## tetragonal La₂PdZn₄Ga₃ [P4̄m2], neutral antisite Pd on the Zn sublattice (site 3 of 3), 30 atoms per supercell
DFT (PBEsol) results
density of electronic states g(E) within roughly 0.4 eV on either side of the Fermi level: 0.490 states/eV per atom

## orthorhombic Ta₂O₅ [Cmmm]
HSE06 hybrid DFT results
length of lattice vector a: 3.836 Å
b-axis length: 13.02 Å
c-axis lattice parameter: 3.849 Å

## tetragonal ScZrZn₂ [P4/mmm]
HSE06 hybrid DFT results
remark: doubtful: it includes the strain energy of another functional's geometry
enthalpy of formation: -0.34 eV per atom

## monoclinic Ba₂ZnO₃ [C2/c], Y replacing Ba (site 1 of 2), substitution level 1/8
DD-r2SCANH results
remark: doubtful
total spin magnetic moment of the cell: 0.500 μ_B
highest spin moment of any atom: 0.096 μ_B

## rhombohedral ScV₂AlO₆ [R3], neutral missing O atom (site 2 of 2), 40 atoms per supercell
r2SCAN meta-GGA results
remark: doubtful: the cells may differ in a second way, such as a distortion that only some of them made, so their differences needn't come from the stated change
average outward displacement of the defect's nearest neighbors: 0.066 Å
maximum host-atom displacement Δr_max: 0.139 Å

## rhombohedral Hf₃ZrC₂N₂ [R3m], (112̄0) surface plane, slab thickness = 8.1 Å
r2SCAN meta-GGA results
density of electronic states g(E) within roughly 0.2 eV on either side of the Fermi level: 0.294 states/eV per atom

## Pb2SBr2 [Cmcm]
mBEEF results
calculated minimum direct energy gap: 2.363 eV

## monoclinic Li₂TeS₃ [P2₁/c], (001) surface plane, slab thickness = 7.7 Å
N12-SX results
remark: doubtful: it includes the strain energy of another functional's geometry
surface energy σ: 0.15 J m-2

## Hf2Ni3CuAl2 [P3m1], Fe substituting for Ni (next to 3 Al, 1 Cu, 4 Hf and 3 Ni), 16.7% Fe
r2SCAN meta-GGA results
density of electronic states g(E) within roughly 0.4 eV on either side of the Fermi level: 0.526 states/eV per atom

## GeS2 [Fdd2], B substituting for Ge (site 1 of 2), 1 in 12
ωB97X results
remark: doubtful
calculated largest gap near EF: 6.756 eV
calculated HOMO-LUMO gap: 6.756 eV
lab value: undoped GeS2 (phase not stated): band gap = 3.4 eV

## tetragonal TiCo₄Ge₆ [I4̄2m], (001) surface plane, slab thickness = 12.7 Å
r2SCAN meta-GGA results
surface energy σ: 1.41 J m-2

## Nb2Pt3S6Se4 [P3m1], Ta substituting for Nb (next to 6 S), 1 in 6
DFT-LDA results
density of electronic states g(E) within roughly 0.4 eV on either side of the Fermi level: 0.310 states/eV per atom

## monoclinic Mg₂CdZnS₄ [Cm]
DFT (PBEsol) results
bulk modulus K: 63 GPa

## Fe5Pt2Ni [Pbam], neutral Ni vacancy, 32-atom cell
HSE06 hybrid DFT results
density of electronic states g(E) within roughly 0.4 eV on either side of the Fermi level: 0.315 states/eV per atom
electron spin polarization in an energy window around EF: -44.18 %
total spin magnetic moment of the cell: 68.55 μ_B
highest spin moment of any atom: 3.419 μ_B

## Ca3Al2O6 [I4/mmm], (101) surface, 7.2 Å film
DFT-LDA results
remark: doubtful: it includes the strain energy of another functional's geometry
surface energy σ: 1.18 J m-2

## A15 Cr₃Si, Hf replacing Cr, substitution level 1/24
SevenNet-l3i5 (machine-learned potential) results
substitutional energy: 1.00 eV

## hexagonal Ta₂W₃C₅ [P6̄m2], neutral missing Ta atom, 40 atoms per supercell
HSE06 hybrid DFT results
density of electronic states g(E) within roughly 0.4 eV on either side of the Fermi level: 0.276 states/eV per atom

## monoclinic HgSn₃SbAs [P2₁/m], (010) surface plane, slab thickness = 6.1 Å
HSE06 hybrid DFT results
calculated band gap: 0.00 eV

## trigonal NiAgCu₄ [P3̄m1], (101̄0) surface plane, slab thickness = 9.0 Å
r2SCAN meta-GGA results
WF: 4.51 eV

## Ba2Bi2S5 [C2/m]
DFT (PBEsol) results
Debye temperature from elastic constants: 205.1 K

## tetragonal Co₂PtNi₂ [I4/mmm], (110) surface plane, slab thickness = 7.3 Å
PBEsol+DMFT results
largest long-lived d-shell local moment in the paramagnetic state: 1.554 μ_B
largest instantaneous d-shell moment m_inst: 1.862 μ_B
quasi-particle mass in units of the bare band mass: 3.636

## hexagonal CaPd₆As₄ [P6̄m2], Zn replacing As (9-fold site), substitution level 1/12
PET-OMAD-S (machine-learned potential) results
substitutional energy: -0.52 eV

## PtSe2 [R-3m]
HSE06+D3 results
calculated minimum direct energy gap: 1.473 eV

## orthorhombic Mg₂BiAsO₆ [Cmcm], Cl replacing O (4-fold site), substitution level 1/24
DFT (PBEsol) results
remark: doubtful
total spin magnetic moment of the cell: 0.481 μ_B
highest spin moment of any atom: 0.023 μ_B